Formula & Space group & Case & Method & Remark & Result \\
\hline
Ta2NbCN2 & Amm2 & (010) surface, 18.3 Å film & PBEsol & - & density of states N(E) averaged over approximately EF ± 0.2 eV 0.381 states/eV per atom \\
indium sulfide InS & C2/m & nanosheet, 3 layers & PBE+D3(BJ) & - & directional harmonic mean hole mass ⟨1/mh*⟩⁻¹ 1.291 m_0 \\
W2SeTe3 & P3m1 & As substituting for Te (site 1 of 3), 8.33% As & r²SCANh & doubtful & net spin magnetisation per cell 0.500 μ_B; maximum local spin moment 0.088 μ_B \\
tantalum vanadium carbide TaVC & P3m1 & - & PBE & - & density of states N(E) averaged over approximately EF ± 0.4 eV 0.506 states/eV per atom \\
Mo3CrN4 & P-6m2 & (11-20) surface, 4.2 Å film & PBEsol & doubtful & density of states N(E) averaged over approximately EF ± 0.2 eV 0.467 states/eV per atom \\
Ni3Cu3Al2 & P-4m2 & neutral Cu vacancy (next to 4 Al, 2 Cu and 6 Ni), 32-atom cell & r2SCAN & - & density of states N(E) averaged over approximately EF ± 0.4 eV 0.365 states/eV per atom \\
Ru2Sb2TeS & P21 & (001) surface, 6.0 Å film & PBEsol & - & theoretical band gap 0.00 eV \\
chalcostibite CuSbS2 & - & (010) surface plane, 9.6 Å film & PBE & - & nearest-neighbor distance averaged over all atoms 2.311 Å; slab thickness between the outermost nuclei 7.770 Å; shortest interatomic distance 2.235 Å \\